Ca3GeO5 [P-43m] was studied in r2SCAN meta-GGA, where its lowest zone-centre optic mode frequency (negative when imaginary) equals 152.4 cm⁻¹, its mean clamped-ion dielectric constant equals 3.304, its direction-averaged n(0) equals 1.818 and its birefringence (n_e − n_o) equals 0.000.
GaAl3As3Sb [Cm] ((100) plane strained biaxially by -1.5%) was studied in r2SCAN meta-GGA, where its lowest zone-centre optic mode frequency (negative when imaginary) equals 59.72 cm⁻¹.
Within WC, CaWO4 [I41/a] (+3% uniaxial strain along [001], other dimensions held) is found to have a theoretical band gap of 4.18 eV.
Ta2ZrSi2C5 [P3m1] was studied in r2SCAN+SOC, where its theoretical band gap equals 0.00 eV.
Within r2SCAN+rVV10, NaRb2TlBr6 [R-3] (remark: doubtful) is found to have a hole effective mass m_h* harmonically averaged over directions of 1.488 m0.
Zr6AlN [R-3] was studied in GGA-PBEsol, where its elastic stiffness c33 equals 208.4 GPa, its elastic stiffness c44 equals 37.05 GPa, its polycrystalline Poisson's ratio ν (Hill average) equals 0.342, its isotropic aggregate V_P equals 5.157 km/s, its transverse sound velocity v_t of the polycrystalline aggregate equals 2.529 km/s and its elastic Debye temperature θ_D equals 315.1 K.
Within HSE06+D3(BJ), Ti3Te5Se [R3] is found to have an atomic volume of 23.9 Å³ per atom.
WAl5 [R32] (uniaxially strained by +3.6% along [1-100], zero transverse strain) was studied in EAM (force field) (remark: doubtful: it relaxed to a cell whose proportions differ from the given one's by over 8%), where its strain energy per atom equals 5.624 meV per atom and its axial stress under uniaxial loading (tensile positive) equals 2.389 GPa.
CrAu5 [Pmmm] was studied in PBEsol+DMFT, where its max. long-lived d moment (PM state) equals 4.473 μB and its largest equal-time local magnetic moment of any d shell equals 4.537 μB.
In4Al2NSb3As2 [Pm] was studied in HSEsol, where its atomic volume equals 26.1 Å³ per atom.
Within AM05, Nb4CN [P-3m1] is found to have a density of electronic states g(E) within roughly 0.2 eV on either side of the Fermi level of 0.401 states/eV per atom.
InGa3P2Sb2 [R3m] was studied in SOGGA, where its bulk modulus equals 61 GPa.
Within GGA-PBEsol, Pt3Sn2Pb [R32] is found to have an atomic volume of 20.6 Å³ per atom.
Within DFT-LDA, Sn7C [P-43m] (remark: without LO-TO splitting) is found to have an ω_max(Γ) of 433 cm⁻¹.
ZrTa2Nb2 [C2/m] was studied in GGA-PBEsol, where its ΔE_f equals 0.06 eV atom⁻¹.
Sc2TiZnN [P4/mmm] was studied in TM, where its density of electronic states g(E) within roughly 0.4 eV on either side of the Fermi level equals 0.555 states/eV per atom.